Simulation summary

Crystal & Case & Functional & Remark & Molecular ΔE$_{ads}$ (negative for binding) [eV] \\
\hline
amorphous SiO2 with 4.1 OH per nm² & MoOCl4 adsorbed, 1.45 nm² cell & r2SCAN+rVV10 & not checked against measurements; one patch of a glass that a learned potential made; the slab has a lower form & -0.96 \\